{"formula": "KLaTi2O6", "sg": "C2/m", "case": "+1% uniaxial strain along [010]", "xc": "DFT-r2SCAN", "low-frequency dielectric constant": 18.4}
{"formula": "ordered SrSe2.5S0.5", "sg": "P1", "xc": "DFT-r2SCAN", "remark": "doubtful", "low-frequency dielectric constant": 10.3}
{"formula": "Hg1 Mg3 S2 Se4 Zn2", "sg": "P1", "xc": "DFT-PBEsol", "low-frequency dielectric constant": 9.7}
{"formula": "Br4 Na2 Pb1", "sg": "Cmmm", "xc": "DFT-r2SCAN", "low-frequency dielectric constant": 9.5}